rhombohedral Al₂Ag₅ (R3̄m, rhombohedral), (101̄1) face, 12.5 Å film
functional: DFT (PBEsol)
density of states within about 0.2 eV of the Fermi level: 0.320 states/eV per atom

layered perovskite SRO214, (001) face, 19.0 Å film
functional: v2-sregTM
density of states within about 0.2 eV of the Fermi level: 0.520 states/eV per atom

tetragonal GaNiPd (P4/nmm, tetragonal), Al_{Ga}, 1 in 8
functional: r2SCAN meta-GGA
density of states within about 0.4 eV of the Fermi level: 0.587 states/eV per atom

hexagonal CoO (cobaltous oxide) (P6₃mc, hexagonal), (101̄0) face, 9.3 Å film
functional: DFT (PBEsol)
remark: not the ground state
work function: 5.6 eV
measured: CoO (Fm-3m): work function = 4.6 eV (photoemission spectroscopy)

tetragonal NiBaSi (P4/nmm, tetragonal)
functional: r2SCAN meta-GGA
density of states within about 0.2 eV of the Fermi level: 0.647 states/eV per atom

orthorhombic Cd₄S₃Se (Pmn2₁, orthorhombic), Ga_{Cd} (site 1 of 3), 1 in 16
functional: DFT-LDA
computed widest gap near the Fermi level: 0.658 eV
computed gap between filled and empty levels: 0.000 eV

triclinic MoNb₃Ta (P1̄, triclinic)
functional: r2SCAN+SOC
density of states within about 0.2 eV of the Fermi level: 1.108 states/eV per atom

CuZn2AlS4 (I-42m), Ti substituting for Al, 1 in 5
functional: HSE06 hybrid DFT
computed widest gap near the Fermi level: 2.378 eV
computed gap between filled and empty levels: 2.378 eV
net spin moment of the cell: 1 μB
largest spin moment on one atom: 0.840 μB

cubic AuHf₄S₈ (F4̄3m, cubic)
functional: PET-OMat-S (machine-learned potential)
longitudinal speed of sound in a polycrystal: 3.798 km/s
transverse speed of sound in a polycrystal: 1.828 km/s
elastic Debye temperature: 216.8 K

tetragonal Ru₂MoSi (P4/mmm, tetragonal)
functional: r2SCAN meta-GGA
volume: 13 Å³ per atom

SrGd2Al2O7 (I4/mmm), neutral Gd vacancy, 48-atom cell
functional: r2SCAN meta-GGA
net spin moment of the cell: 46 μB
largest spin moment on one atom: 6.920 μB

monoclinic Al₃Cu₂La₃ (P2₁/m, monoclinic)
functional: r2SCAN meta-GGA
lattice constant a: 4.666 Å
lattice constant b: 15.19 Å
lattice constant c: 5.690 Å

Sc5Co (C2/m)
functional: r2SCAN+rVV10
computed band gap: 0.0 eV

orthorhombic WP₂ (tungsten diphosphide) (Cmc2₁, orthorhombic), (100) face, 4.7 Å film
functional: PET-OMAD-S (machine-learned potential)
surface energy: 2.5 J/m²

monoclinic AgSr₂Ge₂ (C2/m, monoclinic)
functional: r2SCAN meta-GGA
energy of formation: -0.6 eV per atom

L21 InCu₂Nd
functional: MS-B86bl
density of states within about 0.2 eV of the Fermi level: 2.075 states/eV per atom
mean Fermi velocity: 1.355 10⁵ m/s
spin polarisation near the Fermi level: 70.96 %
largest spin moment on one atom: 2.933 μB